Simulation summary

## NH2/NH-terminated amorphous Si3N4 (4.3 NH2/nm², 4.3 NH/nm²), reaction Ru(acac)2(CO)2 → Ru(acac)2(CO)* + CO (Ru(acac)2(CO)2 = bis(acetylacetonato)dicarbonylruthenium), lateral cell area: 2.33 nm²
rev-vdW-DF2//r²SCAN+rVV10 results
remark: r2SCAN+rVV10 missed its lab check on barriers; its edge-sharing tetrahedra may be unusually reactive; one patch of a glass that a learned potential made; the saddle may be that of another motion; the slab has a lower form
activation energy from the adsorbed state: 2.02 eV
transition-state energy relative to the separated reactants: 1.15 eV